Simulation summary

DFT (PBEsol) predicts that BaNi₂P₂ (I4/mmm, #139) has a volume of 17.7 Å³ per atom.
HSE06 hybrid DFT gives LaIrH₆ (R-3m, #166) (-2.4% (11-20) biaxial strain) a theoretical band gap of 3.30 eV.
r2SCAN meta-GGA predicts that ScMnAsO (P4/nmm, #129) has a lattice constant a of 3.809 Å, a lattice constant c of 8.499 Å, a density of 5.141 g/cm³, a mean distance to the nearest neighbour of 2.303 Å, a shortest distance from As to its first shell of neighbours of 2.488 Å and a longest distance from As to its first shell of neighbours of 2.488 Å.
HSE06 hybrid DFT predicts that magnesium silicon nitride (MgSiN₂) (R-3m, #166) (with the lattice vectors of MgCN₂) has a theoretical band gap of 0.82 eV. Experiment gives unstrained MgSiN2 (Pna21) a band gap of 5.6 eV (X-ray emission and absorption).
r2SCAN meta-GGA gives InGa₃Al₂P₆ (Pmm2, #25) a lattice constant a of 3.909 Å, a lattice constant b of 11.74 Å, a lattice constant c of 5.534 Å, a density of 3.685 g/cm³ and a mean distance to the nearest neighbour of 2.376 Å.
DFT-LDA gives Ga2AlP2As (I-4m2) (-0.75% biaxial strain in the (001) plane) an energy relative to the unstrained cell of 1.009 meV/atom and a mean in-plane stress, positive in tension of -1.014 GPa.
DFT (PBEsol) predicts that Li₂MgGeS₂Se₂ (C2, #5) has a shear modulus (Hill average) of 15.60 GPa, a Young's modulus (Hill average) of 41.41 GPa, a Poisson's ratio (Hill average) of 0.327, a longitudinal speed of sound in a polycrystal of 4.391 km/s and a transverse speed of sound in a polycrystal of 2.224 km/s.
HSE06 hybrid DFT gives ordered SrSe₀.₂₅Te₀.₇₅ (Cmmm, #65) a theoretical band gap of 2.50 eV.